Simulation summary

r2SCAN meta-GGA predicts that tetragonal MnCoLiO4 (P4122) has a magnetization M of 0.43 μB per atom.
HSE06+D3 predicts that chalcopyrite-ordered Ga2SbAs has a high-frequency dielectric constant ε∞ of 12.03, a lowest optical phonon frequency at Γ of 65 cm^-1 and a frequency of the highest optical mode at the Γ point (LO–TO splitting included) of 285 cm^-1.
rev-vdW-DF2 predicts that monoclinic Ga5As3Te3 (Cm) has a heat of formation of -0.29 eV per atom.
r2SCAN meta-GGA predicts that tetragonal ZnAg2Pd2 (I4/mmm) has a width of the hyperbolic energy window of 0.00 eV, a chroma of 6.3, a CIELAB L* of 82, a redness (a*) of -3, a b* component in CIE L*a*b* color space of 6 and a plasma energy (minimum over polarisation directions) of 6.91 eV.
r2SCAN meta-GGA predicts that orthorhombic TlZr3N (Cmcm) has a modulus of rigidity of 73 GPa and an elastic modulus of 186 GPa.
r2SCAN meta-GGA gives trigonal PtAg2F6 (P-31m) a heat of formation of -1.45 eV per atom.
r²SCAN+rVV10 gives GaAlN2 (Pna21) a magnetization M of 0.00 μB per atom.
Boltzmann equation in r²SCAN+rVV10 gives rhombohedral LaTlS2 (R-3m) a proportion of κL due to wave-like phonon tunnelling at room temperature (Boltzmann equation, r2SCAN) of 4.84 %, a highest-to-lowest directional ratio of lattice thermal conductivity κl at room temperature obtained by solving the BTE with r2SCAN force constants of 1.77, a minimum principal component of κph(300 K) from the BTE at the r²SCAN level of 1.16 W/mK, an average frequency-normalised phonon linewidth at room temperature (Boltzmann transport, r2SCAN) of 3.73 % and a r²SCAN+rVV10 κl,avg at room temperature of 1.75 W/mK.
r2SCAN meta-GGA gives monoclinic CdAg2GeTe2Se2 (100) (C2) (remark: may be polar) a surface energy of 0.68 J/m².
r²SCAN+rVV10 gives rhombohedral In3Se2 (R-3m) a heat of formation of -0.39 eV per atom.
r²SCAN+rVV10 predicts that wurtz-kesterite SnZnLi2S4 (032) has a surface energy of 0.56 J/m².
r2SCAN meta-GGA gives tetragonal Zn2V3 (I4/mmm) a V/N of 13.7 Å^3/atom.
HSE06+D3 predicts that tetragonal Zn5SeS4 (I-4) has a V/N of 19.8 Å^3/atom.
HSE06 hybrid DFT predicts that hexagonal silver cobalt oxide (P63/mmc) has a highest Γ-point phonon frequency without LO–TO splitting (HSE06) of 729 cm^-1, a band strength A of the most intense infrared absorption with the HSE06 hybrid functional of 1296 km/mol per formula unit, a summed intensity of all IR-active modes per unit volume with the HSE06 hybrid functional of 37.75 km/mol per Å³, a HSE06 IR intensity ratio I_max/ΣI of 79 % and a ν (strongest IR line, HSE06) of 590 cm^-1.
r²SCAN, from the optical spectrum predicts that FeAl5 (I4/mcm) has a plasma frequency of the Drude term of 2.64 eV.
r2SCAN meta-GGA predicts that Y2AgHg (Fm-3m) has a magnetization M of 0.00 μB per atom.
HSE06 hybrid DFT predicts that monoclinic IrSbSe4 (P21/c) has a calculated smallest valence-to-conduction band separation at the same k-point of 1.29 eV.
r²SCAN+U predicts that tetragonal TiFeSr3O7 (I4mm) (remark: the magnetic order is undecided) has a maximum local magnetic moment of 3.49 μ_B, a volume magnetization μ0M of 0.31 T, a magnitude of the spin polarisation P at the Fermi energy of 100 % and an energetic preference for ferromagnetism over the lowest-lying alternative ordering of 0.0 meV per magnetic atom.
HSE06 hybrid DFT predicts that monoclinic HfCuCsTe3 (P21/m) has a 300 K lattice thermal conductivity (LTC) along a from the Peierls–Boltzmann equation using HSE06 of 0.38 W/mK, a κL along b at room temperature (BTE, HSE06) of 1.16 W/mK, a c-axis lattice thermal conductivity at room temperature from the Boltzmann transport equation with HSE06 of 0.41 W/mK, a κ-weighted median phonon MFP (HSE06, BTE, 300 K) of 10.0 nm, an isotopically pure mean κL at room temperature (HSE06, BTE) of 0.70 W/mK and a fractional four-phonon scattering rate Γ4/Γ_tot of heat-carrying phonons at room temperature from the HSE06 Boltzmann transport equation (BTE) of 18.4 %.
r²SCAN+rVV10, harmonic gives tetragonal SnIr2Y2 (P4/mbm) (element: Sn) a lowest optical phonon frequency ω_opt(Γ) in r2SCAN (< 0 if imaginary) of 46 cm^-1, a highest optical phonon frequency at the Gamma point calculated with r2SCAN without LO/TO splitting of 205 cm^-1, a lowest r2SCAN vibrational frequency among modes that double the unit cell (negative for an imaginary mode) of -26 cm^-1, a softest unstable phonon frequency calculated with the r2SCAN functional (negative, or 0 if there is none) of -26 cm^-1 and a highest phonon frequency calculated with r2SCAN of 205 cm^-1.
r2SCAN meta-GGA predicts that D019 GaMn3 (30-31) (P63/mmc) has a surface energy of 1.46 J/m².
r²SCAN+rVV10 predicts that tetragonal AlNd5Se4 (I4/m) has a heat of formation of -1.80 eV per atom.
DFT (PBEsol) predicts that cubic TaGe (P213) has a modulus of rigidity of 99 GPa and an elastic modulus of 253 GPa.
r2SCAN meta-GGA gives orthorhombic Zn2BaO3 (Pna21) a calculated band-gap energy of 2.42 eV.
r2SCAN meta-GGA predicts that tetragonal Nb4KO4F2 (P4/mmm) has a bulk modulus K of 144 GPa.
DFT (PBEsol) gives chalcopyrite zinc silicon arsenide (I-42d) (temperature: 300) a c-axis lattice thermal conductivity at room temperature (BTE, PBEsol) of 17.52 W/mK. In the lab, ZnSiAs2 (I-42d) shows a thermal conductivity of 0.14 W/(cm K) (300 K).
r2SCAN meta-GGA gives the (110) surface of Nd2Co3Al9 (Cmcm) (no spin) a surface energy of 1.62 J/m².
r²SCAN+DMFT at 600 K with no U on the anions predicts that monoclinic In2Ti6O (C2/m) has a ratio of DMFT to DFT optical spectral weight up to 0.5 eV of 98 %, a DMFT-calculated visible light transmission (VLT) through a 10 nm metal layer of 30 %, a solar absorptance αs of a planar surface (DMFT) of 46.7 %, an absorption coefficient at a wavelength of 5000 nm from dynamical mean-field theory of 22.5 per μm, a reflectivity at 5000 nm (DMFT) of 80 % and an energy gap of the paramagnetic phase in the DMFT optical-response calculation of 0.0 eV.
r²SCAN, intrinsic part, bands filled at 300 K gives PdPt4 (Immm) (remark: without its moments) a r2SCAN spin Hall conductivity with spin polarization parallel to the spin current of 668 ħ/e S/cm and a r2SCAN SHC of 1856 ħ/e S/cm.
r²SCAN+rVV10 predicts that tetragonal HgAg2SiTe4 (I-42m) has a calculated Kane parameter Ep for the transition across the lowest direct bandgap of 3.76 eV.
HSE06 hybrid DFT gives tetragonal ZnCuKTe2 (I-4m2) a heat of formation of -0.69 eV per atom.
r²SCAN+rVV10 gives orthorhombic SnZnAsP (I212121) a heat of formation of -0.25 eV per atom.